Simulation summary

Calculations on perovskite-phase SrTiO$_{3}$ with Hf occupying 1 of the Ti sites in 4 formula units ((111)-oriented film under -2% biaxial strain, space group P1, pseudocubic axes with a ≤ b ≤ c) with PBEsol on r2SCAN+rVV10 geometries (remark: not checked against measurements; for one orientation of the dopants) yield an average Born effective charge of Ti along the a axis of 6.85 e, a mean titanium dynamical effective charge along the b axis of 6.88 e, a mean titanium Born dynamical charge along c of 6.59 e, an average Born effective charge of O along the a axis of -3.08 e, a mean oxygen dynamical effective charge along the b axis of -3.09 e and a mean oxygen Born dynamical charge along c of -3.05 e. With PBEsol on r2SCAN+rVV10 geometries, we obtain for the rutile modification of TiO$_{2}$ ((001)-oriented film at 50% of the full misfit strain on RuO$_{2}$, P42/mnm symmetry, axes of the ideal rutile cell, a ≤ b) (remark: not checked against measurements) an average Born effective charge of Ti along the a axis of 6.44 e, a mean titanium dynamical effective charge along the b axis of 6.44 e, a mean titanium Born dynamical charge along c of 7.57 e, an average Born effective charge of O along the a axis of -3.22 e, a mean oxygen dynamical effective charge along the b axis of -3.22 e and a mean oxygen Born dynamical charge along c of -3.79 e. With PBEsol on r2SCAN+rVV10 geometries, we obtain for perovskite-phase SrTiO$_{3}$ with Ba occupying 6 of the Sr sites in 8 formula units (single SQS, zero stress, space group Cm, pseudocubic a ≤ b ≤ c) (remark: not checked against measurements) an average Born effective charge of Ti along the a axis of 6.51 e, a mean titanium dynamical effective charge along the b axis of 6.40 e, a mean titanium Born dynamical charge along c of 6.40 e, an average Born effective charge of O along the a axis of -3.08 e, a mean oxygen dynamical effective charge along the b axis of -3.05 e and a mean oxygen Born dynamical charge along c of -3.05 e. Calculations on the rutile modification of TiO$_{2}$ ((101) film strained 25% of the way to the lattice of WO2, space group P1, the ideal rutile cell's axes) with PBEsol on r2SCAN+rVV10 geometries (remark: not checked against measurements; its symmetry isn't settled) yield an average Born effective charge of Ti along the a axis of 6.01 e, a mean titanium dynamical effective charge along the b axis of 6.14 e, a mean titanium Born dynamical charge along c of 7.64 e, an average Born effective charge of O along the a axis of -3.00 e, a mean oxygen dynamical effective charge along the b axis of -3.07 e and a mean oxygen Born dynamical charge along c of -3.82 e. Calculations on anatase TiO2 with 6 Ge for Ti in 8 formula units (one quasi-random cell, stress-free, space group C2/m, the ideal anatase cell's axes a ≤ b) with PBEsol on r2SCAN+rVV10 geometries (remark: not checked against measurements) yield an average Born effective charge of Ti along the a axis of 5.11 e, a mean titanium dynamical effective charge along the b axis of 5.23 e, a mean titanium Born dynamical charge along c of 4.71 e, an average Born effective charge of Ge along the a axis of 4.46 e, a mean germanium dynamical effective charge along the b axis of 4.46 e and a mean germanium Born dynamical charge along c of 4.21 e. With PBEsol on r2SCAN+rVV10 geometries, we obtain for a perovskite superlattice with SrTiO$_{3}$ and CaTiO$_{3}$ layered parallel to the (110) plane (1 cation planes alternating with 1, at zero stress, P42mc space group, pseudo-cubic axes ordered a ≤ b) (remark: not checked against measurements) an average Born effective charge of Ti along the a axis of 6.82 e, a mean titanium dynamical effective charge along the b axis of 6.82 e, a mean titanium Born dynamical charge along c of 5.92 e, an average Born effective charge of O along the a axis of -3.11 e, a mean oxygen dynamical effective charge along the b axis of -3.11 e and a mean oxygen Born dynamical charge along c of -2.83 e. With PBEsol on r2SCAN+rVV10 geometries, we obtain for anatase TiO2 with 3 Sc for Ti and 1 interstitial Sc in 16 formula units (lowest arrangement found, stress-free, space group P1, the ideal anatase cell's axes a ≤ b) (remark: not checked against measurements) an average Born effective charge of Ti along the a axis of 6.22 e, a mean titanium dynamical effective charge along the b axis of 5.88 e, a mean titanium Born dynamical charge along c of 5.37 e, an average Born effective charge of Sc along the a axis of 4.26 e, a mean scandium dynamical effective charge along the b axis of 4.18 e and a mean scandium Born dynamical charge along c of 3.97 e. Calculations on an anatase cell of 8 TiO$_{2}$ units with 2 of its titanium atoms replaced by zirconium (stress-free P$\bar{1}$ structure, one SQS configuration, indexed on the ideal anatase cell with a ≤ b) with PBEsol on r2SCAN+rVV10 geometries (remark: not checked against measurements) yield an average Born effective charge of Ti along the a axis of 6.37 e, a mean titanium dynamical effective charge along the b axis of 6.26 e, a mean titanium Born dynamical charge along c of 5.39 e, an average Born effective charge of Zr along the a axis of 5.89 e, a mean zirconium dynamical effective charge along the b axis of 6.09 e and a mean zirconium Born dynamical charge along c of 5.68 e. Calculations on rutile TiO2 with 3 Si for Ti in 8 formula units (one quasi-random cell, stress-free, space group P-1, the ideal rutile cell's axes a ≤ b) with PBEsol on r2SCAN+rVV10 geometries (remark: not checked against measurements; functionals give different space groups) yield an average Born effective charge of Ti along the a axis of 5.45 e, a mean titanium dynamical effective charge along the b axis of 5.41 e, a mean titanium Born dynamical charge along c of 6.60 e, an average Born effective charge of Si along the a axis of 4.22 e, a mean silicon dynamical effective charge along the b axis of 4.17 e and a mean silicon Born dynamical charge along c of 4.98 e. Calculations on perovskite-phase CaTiO$_{3}$ with Zr occupying 2 of the Ti sites in 8 formula units (one SQS supercell relaxed to zero stress, P21 symmetry, pseudocubic a ≤ b ≤ c) with PBEsol on r2SCAN+rVV10 geometries (remark: not checked against measurements; functionals give different space groups) yield an average Born effective charge of Ti along the a axis of 6.57 e, a mean titanium dynamical effective charge along the b axis of 6.40 e, a mean titanium Born dynamical charge along c of 6.32 e, an average Born effective charge of O along the a axis of -2.99 e, a mean oxygen dynamical effective charge along the b axis of -2.95 e and a mean oxygen Born dynamical charge along c of -2.87 e. With PBEsol on r2SCAN+rVV10 geometries, we obtain for In-doped rutile TiO$_{2}$ with 2 In replacing Ti and 2 interstitial H per 8 formula units (lowest arrangement found, stress-free, space group Ima2, the ideal rutile cell's axes a ≤ b) (remark: not checked against measurements) an average Born effective charge of Ti along the a axis of 5.65 e, a mean titanium dynamical effective charge along the b axis of 5.65 e, a mean titanium Born dynamical charge along c of 6.37 e, an average Born effective charge of In along the a axis of 3.75 e, a mean indium dynamical effective charge along the b axis of 3.75 e and a mean indium Born dynamical charge along c of 3.83 e. With PBEsol on r2SCAN+rVV10 geometries, we obtain for perovskite-phase SrTiO$_{3}$ with Ca occupying 4 of the Sr sites in 8 formula units ((110) layer, ε$_{biaxial}$ = +2%, one quasi-random configuration, SG P1, pseudocubic setting with a ≤ b) (remark: not checked against measurements; for one orientation of the dopants) an average Born effective charge of Ti along the a axis of 6.68 e, a mean titanium dynamical effective charge along the b axis of 5.75 e, a mean titanium Born dynamical charge along c of 6.29 e, an average Born effective charge of O along the a axis of -3.06 e, a mean oxygen dynamical effective charge along the b axis of -2.77 e and a mean oxygen Born dynamical charge along c of -2.95 e.